Calculated properties

## Cu₂InGaSe₄ (I4̄)
DFT (r2SCAN) results
remark: without LO-TO splitting
maximum zone-center phonon frequency (no LO-TO splitting): 232 1/cm

## Zn₂Cd₂OTe₃ (C2)
MACE-MPA-0 (machine-learned potential) results
remark: without LO-TO splitting
maximum zone-center phonon frequency (no LO-TO splitting): 409 1/cm

## LaSc₃O₆ (R3)
r²SCAN+D3(BJ)-ATM results
remark: without LO-TO splitting
maximum zone-center phonon frequency (no LO-TO splitting): 674 1/cm

## Ca₄PbTe₅ (I4/mmm)
DFT (r2SCAN) results
remark: without LO-TO splitting
maximum zone-center phonon frequency (no LO-TO splitting): 187 1/cm

## Mg₂C (magnesium methanide) (Fm3̄m), +3% (001) biaxial strain
DFT-PBEsol results
remark: without LO-TO splitting
maximum zone-center phonon frequency (no LO-TO splitting): 378 1/cm

## CaSc2ZrO6 (R3)
DFT (r2SCAN) results
remark: without LO-TO splitting
maximum zone-center phonon frequency (no LO-TO splitting): 660 1/cm

## Sn₃Si₇ (I4̄m2), +1.5% axial strain in the [110] direction
SevenNet-l3i5 (machine-learned potential) results
remark: without LO-TO splitting
maximum zone-center phonon frequency (no LO-TO splitting): 424 1/cm

## MgAg₂SiSe₄ (Pmn2₁)
hybrid DFT (HSE06) results
remark: without LO-TO splitting
maximum zone-center phonon frequency (no LO-TO splitting): 437 1/cm

## LiRuF₆ (P312), (0001) in-plane biaxial strain of +2.4%, no out-of-plane cell relaxation
DFT-PBEsol results
remark: without LO-TO splitting
maximum zone-center phonon frequency (no LO-TO splitting): 636 1/cm

## α-titanium (P6₃/mmc), +1% axial strain in the [112̄0] direction
hybrid DFT (HSE06) results
remark: without LO-TO splitting
maximum zone-center phonon frequency (no LO-TO splitting): 181 1/cm

## L12 NbRu₃, -2.4% (111) biaxial strain
hybrid DFT (HSE06) results
remark: without LO-TO splitting
maximum zone-center phonon frequency (no LO-TO splitting): 240 1/cm

## thortveitite-type Sc2Ge2O7 (C2/m), -1.5% biaxial strain in the (100) plane
DFT (r2SCAN) results
remark: without LO-TO splitting
maximum zone-center phonon frequency (no LO-TO splitting): 1036 1/cm

## KTaF₆ (potassium hexafluorotantalate(V)) (P4₂/mcm)
DFT (r2SCAN) results
remark: without LO-TO splitting
maximum zone-center phonon frequency (no LO-TO splitting): 693 1/cm

## CsRb₅Au₂Br₄ (C2/m), -1.5% (001) biaxial strain
DFT (r2SCAN) results
remark: without LO-TO splitting
maximum zone-center phonon frequency (no LO-TO splitting): 92 1/cm

## Sr2Ta2O7 (Cmcm), at 5 GPa
DFT-PBEsol results
remark: without LO-TO splitting
maximum zone-center phonon frequency (no LO-TO splitting): 898 1/cm

## SrTaP₂O₈ (C2/m), +2% (001) biaxial strain
DFT (r2SCAN) results
remark: without LO-TO splitting
maximum zone-center phonon frequency (no LO-TO splitting): 1200 1/cm

## AuAs (P2₁/m)
DFT-PBEsol results
remark: without LO-TO splitting
maximum zone-center phonon frequency (no LO-TO splitting): 172 1/cm

## Rb₂SnCl₂Br₄ (C2/m)
DFT-PBEsol results
remark: without LO-TO splitting
maximum zone-center phonon frequency (no LO-TO splitting): 286 1/cm

## Cd₄HgZnSe₆ (P3m1)
hybrid DFT (HSE06) results
remark: without LO-TO splitting
maximum zone-center phonon frequency (no LO-TO splitting): 221 1/cm

## Pb3CdTe4 (Pmmm)
DFT-PBEsol results
remark: without LO-TO splitting
maximum zone-center phonon frequency (no LO-TO splitting): 115 1/cm

## Cu₃PtNi₂ (P3m1)
DFT-PBEsol results
remark: without LO-TO splitting
maximum zone-center phonon frequency (no LO-TO splitting): 287 1/cm

## Mn₂B₂Si (Cmmm), (001) in-plane biaxial strain of -2.4%, no out-of-plane cell relaxation
PET-OMat-S (machine-learned potential) results
remark: without LO-TO splitting
maximum zone-center phonon frequency (no LO-TO splitting): 930 1/cm

## Cu2ZnSiS2Se2 (Fmm2), at 4 GPa
SevenNet-l3i5 (machine-learned potential) results
remark: without LO-TO splitting
maximum zone-center phonon frequency (no LO-TO splitting): 463 1/cm

## CuSc₂AsS₂ (I4̄m2)
hybrid DFT (HSE06) results
remark: without LO-TO splitting
maximum zone-center phonon frequency (no LO-TO splitting): 354 1/cm